Calculated properties

Crystal, Space group, Case, Method, Result
trigonal hafnium zirconium tantalum sulfide (HfZrTaS6), #149, "V_S (q = 0) center, simulation box of 27 atoms", r2SCAN+rVV10, D(E) averaged from about 0.4 eV below to about 0.4 eV above EF 0.407 states/eV per atom
tetragonal Y2Pt9Ag intermetallic, #123, "V_Pt (q = 0) center (site 4 of 4), simulation box of 24 atoms", rev-vdW-DF2, D(E) averaged from about 0.4 eV below to about 0.4 eV above EF 0.773 states/eV per atom
orthorhombic W3ZrS6Te2, #44, -, SCAN+rVV10, D(E) averaged from about 0.4 eV below to about 0.4 eV above EF 0.367 states/eV per atom
tetragonal Ta5TiIn2 intermetallic, #139, -, GGA-PBEsol, D(E) averaged from about 0.4 eV below to about 0.4 eV above EF 0.749 states/eV per atom; mixing energy relative to Ti3In and Ta3In in the P4/mmm structure 52.10 meV/atom
delta′-NbN, P63/mmc, "Pb substituting for Nb, 1 in 18", HSE06, D(E) averaged from about 0.4 eV below to about 0.4 eV above EF 0.183 states/eV per atom
theta-TaN, #187, "Pd_Ta center, Pd doping level: 25%", r2SCAN+rVV10, D(E) averaged from about 0.4 eV below to about 0.4 eV above EF 0.305 states/eV per atom
orthorhombic RuNiCu2Al4 intermetallic, #38, "Zn_Al center (site 1 of 2), 1 of 16 replaced", r²SCAN, D(E) averaged from about 0.4 eV below to about 0.4 eV above EF 0.292 states/eV per atom
Ba8Sr6Ir, R-3, "La substituting for Ba (12-fold site), 1 in 16", HSE06, D(E) averaged from about 0.4 eV below to about 0.4 eV above EF 1.064 states/eV per atom
hexagonal tantalum tungsten molybdenum selenide (Ta2WMoSe8), #187, "Mo_Se (q = 0) center (site 2 of 4), simulation box of 36 atoms", HSE06, D(E) averaged from about 0.4 eV below to about 0.4 eV above EF 0.367 states/eV per atom
beta-MoGe2, I4/mmm, "Au substituting for Ge, 1 in 18", HSE06, D(E) averaged from about 0.4 eV below to about 0.4 eV above EF 0.299 states/eV per atom
rhombohedral titanium nickel silicide (TiNi3Si8), #166, "Ge_Si center (site 1 of 4), Ge doping level: 4.17%", LDA, D(E) averaged from about 0.4 eV below to about 0.4 eV above EF 0.397 states/eV per atom
cubic Mo3Ir intermetallic, #223, "Hf_Ir center, 1 of 8 replaced", r²SCAN, D(E) averaged from about 0.4 eV below to about 0.4 eV above EF 0.988 states/eV per atom
Rh4Ni, C2/m, -, r²SCAN, D(E) averaged from about 0.4 eV below to about 0.4 eV above EF 1.304 states/eV per atom; spin polarisation near the Fermi level -8.71 %; max. atomic spin moment ms 0.872 Bohr magnetons
trigonal hafnium tantalum niobium nitride (HfTa2NbN4), #156, "V_Ta (q = 0) center (site 2 of 2), simulation box of 32 atoms", GGA-PBEsol, D(E) averaged from about 0.4 eV below to about 0.4 eV above EF 0.280 states/eV per atom
hexagonal La3NiIr2Zn3 intermetallic, #189, -, WC, D(E) averaged from about 0.4 eV below to about 0.4 eV above EF 0.572 states/eV per atom
tetragonal ordered SrMg0.8Zn0.2, #123, "Hg_Zn center, 1 of 4 replaced", optPBE-vdW, D(E) averaged from about 0.4 eV below to about 0.4 eV above EF 0.862 states/eV per atom